{"compound": "Si self-diffusion along the Σ5 (210)[001] symmetric tilt grain boundary in diamond-cubic Si", "system": "Q = 0", "method": "DD-PBE0", "remark": "not checked against measurements", "vacancy formation energy of Si [eV]": 2.02, "energy of formation of a Si self-interstitial [eV]": 2.57}